Simulation summary

Crystal & Symmetry & Case & Method & Result \\
\hline
monoclinic SnCd3Se4 & P2/c & - & PBEsol & average volume per atom 23.3 Å3/atom \\
LiMgCu12Al2 & Imm2 & +1.6% biaxial strain in the (010) plane, other dimensions held & r²SCAN & average DOS within approximately ±0.4 eV of the Fermi level 0.259 states/eV per atom; E_strain 5.595 meV/atom; mean in-plane normal stress in the tension-positive convention 4.590 GPa \\